crystal & symmetry & case & method & remark & formation energy [eV/atom] \\
\hline
PdPtBiSn & P-6m2, no. 187 & 2 + 2 superlattice & PET-OMAD-S (machine-learned potential) & - & -0.41 \\
ZrSnS₃Te & P1, no. 1 & 3 + 3 superlattice & GGA-PBEsol & - & -0.61 \\
NiCuIn & P3m1, no. 156 & - & PW91 & - & 0.29 \\
ordered Al₀.₅Ga₀.₅As₀.₅Sb₀.₅ & Pm, no. 6 & 2 + 2 superlattice & GGA-PBE & - & -0.25 \\
CeLaTa₂S₂ & P4mm, no. 99 & - & MS2 & - & -0.77 \\
cobalt monoboride & Cmcm, no. 63 & - & r²SCAN & doubtful: it includes the strain energy of another functional's geometry & -0.28 \\
Cd₂SeSO₈ & Amm2, no. 38 & 1 + 1 superlattice & GGA-PBE & - & -1.11 \\
CaCoO₂ & P4/mmm, no. 123 & - & BLYP & - & -2.09 \\